{"formula": "tetragonal AlGa3P4", "sg": "No. 121", "xc": "HSE06", "lattice thermal conductivity along a at 300 K by the Boltzmann equation in HSE06 [W/(m K)]": 57.99, "lattice thermal conductivity along b at 300 K by the Boltzmann equation in HSE06 [W/(m K)]": 57.99, "lattice thermal conductivity along c at 300 K by the Boltzmann equation in HSE06 [W/(m K)]": 58.77, "free path beyond which half of the heat is carried at 300 K by the Boltzmann equation in HSE06 [nm]": 826.9, "mean lattice thermal conductivity with one isotope of each element at 300 K by the Boltzmann equation in HSE06 [W/(m K)]": 59.93, "share of the heat-carrying phonons' scattering that is by four-phonon collisions at 300 K by the Boltzmann equation in HSE06 [%]": 7.5}
{"formula": "Sc7P3", "sg": "P63mc", "case": "(10-10) surface", "xc": "r2SCAN+rVV10", "surface energy [J/m2]": 1.54}
{"formula": "monoclinic Ge2SeS", "sg": "No. 11", "xc": "r2SCAN+rVV10", "lattice thermal conductivity in its best direction at 300 K by the Boltzmann equation in r2SCAN [W/(m K)]": 8.35}
{"formula": "triclinic Cu3K2Ge5O14", "sg": "No. 2", "xc": "r2SCAN+U", "formation energy [eV/atom]": -1.69}
{"formula": "tetragonal V2ThHgO8", "sg": "No. 119", "xc": "r²SCAN", "shear modulus [GPa]": 30, "Young's modulus [GPa]": 85}
{"formula": "tetragonal Al3Cu13", "sg": "No. 123", "case": "(1 1 3) surface", "xc": "r²SCAN", "surface energy [J/m2]": 1.59}
{"formula": "monoclinic Fe5B2", "sg": "No. 15", "case": "(1 1 -3) surface", "xc": "r2SCAN+rVV10", "surface energy [J/m2]": 3.01}
{"formula": "hexagonal Co12Ca2P7", "sg": "No. 174", "xc": "r²SCAN", "bulk modulus [GPa]": 183}